Computed values

formula	symmetry	system	method	remark	surface energy γ [J/m^2]
B27 titanium monosilicide	-	(001)-oriented surface, d_slab = 5.0 Å	PBE	-	2.39
hexagonal cesium cadmium tribromide	-	(10-10)-oriented surface, d_slab = 6.6 Å	RPBE	doubtful: it includes the strain energy of another functional's geometry	0.08
PdPb2	I4/mcm	(101) surface, 6.7 Å film	EAM (force field)	-	0.60
InGaAlAs3	P3m1	(11-20)-oriented surface, d_slab = 8.2 Å	PBEsol	-	0.63
AlNbO4 (aluminum orthoniobate)	Cmmm	(100)-oriented surface, d_slab = 9.5 Å	LDA	-	2.62
WMoO5	Amm2	(010)-oriented surface, d_slab = 7.5 Å	vdW-DF2	doubtful: it includes the strain energy of another functional's geometry	0.74
HfZrCO	R3m	(11-20)-oriented surface, d_slab = 8.1 Å	MACE-MPA-0 (machine-learned potential)	-	2.11
chalcopyrite silver thioaluminate	-	(110)-oriented surface, d_slab = 9.9 Å	PW91	doubtful: it includes the strain energy of another functional's geometry	0.46
Ni2CuZn	Fm-3m	(110)-oriented surface, d_slab = 8.0 Å	LDA	doubtful: it includes the strain energy of another functional's geometry	2.18
ordered Hg0.5Zn0.5S0.5Se0.5	R3m	(11-20)-oriented surface, d_slab = 6.1 Å	PBE	doubtful: it includes the strain energy of another functional's geometry	0.25
ordered Mg0.5Zn0.5O	P4/mmm	(110)-oriented surface, d_slab = 8.4 Å	SevenNet-0 (machine-learned potential)	-	0.72
TiV4Si3	I4/mcm	(101)-oriented surface, d_slab = 6.3 Å	LDA	doubtful: it includes the strain energy of another functional's geometry	2.49
Hg2Zn3SeTe4	Imm2	(010) surface, 6.5 Å film	LDA	-	0.38
9R-ZnS	R3m	(11-20) surface, 7.5 Å film	PET-OMat-S (machine-learned potential)	-	0.38
TiSiO4 (titanium orthosilicate)	Cmmm	(010)-oriented surface, d_slab = 15.7 Å	vdW-DF-cx	-	1.49
C14 Laves phase Mg2Cu3Si	-	(10-10)-oriented surface, d_slab = 4.3 Å	PBEsol	-	1.37
ordered Ta0.5Nb0.5As0.5P0.5	Imm2	(100)-oriented surface, d_slab = 8.4 Å	PBE	doubtful: it includes the strain energy of another functional's geometry	2.42
Ti2ZnSn	Pmmm	(110)-oriented surface, d_slab = 4.7 Å	r2SCAN	-	1.31
D019 Fe3Ga	-	(0001)-oriented surface, d_slab = 8.2 Å	PBEsol	-	2.17
WMo2	I4/mmm	(001)-oriented surface, d_slab = 9.4 Å	EAM (force field)	-	2.36
Ru2GeSi	P21	(001) surface, 14.5 Å film	PET-MAD-S 1.6 (machine-learned potential)	-	2.35
Ti2SO	Imm2	(010)-oriented surface, d_slab = 12.2 Å	PBE	doubtful: it includes the strain energy of another functional's geometry	0.99
FeB	Cmcm	(001) surface, 7.4 Å film	LDA	doubtful: it includes the strain energy of another functional's geometry	3.72
LiAgF2	R-3m	(10-10) surface, 4.3 Å film	PBEsol	-	0.72
ordered In0.75Al0.25As	Cm	(010)-oriented surface, d_slab = 4.2 Å	revTPSS	doubtful: it includes the strain energy of another functional's geometry	0.43
CdGePAs	R3m	(11-20)-oriented surface, d_slab = 6.1 Å	r2SCAN	-	0.39
HfTa2C3	P-3m1	(10-10)-oriented surface, d_slab = 5.5 Å	PBE	-	3.86
TaNbWC3	I4mm	(110)-oriented surface, d_slab = 6.6 Å	MS2	doubtful: it includes the strain energy of another functional's geometry	1.56
Ta2O5	Pmmn	(010) surface, 19.7 Å film	LAK	doubtful: it includes the strain energy of another functional's geometry	0.83
L12 VPt3	-	(111)-oriented surface, d_slab = 6.8 Å	PBEsol	doubtful: it includes the strain energy of another functional's geometry	2.31
Pb4CdSTe4	R3m	(11-20)-oriented surface, d_slab = 4.4 Å	PET-OMat-S (machine-learned potential)	-	0.11
monoclinic GaAlO3	C2/m	(100)-oriented surface, d_slab = 17.7 Å	PBEsol	-	0.56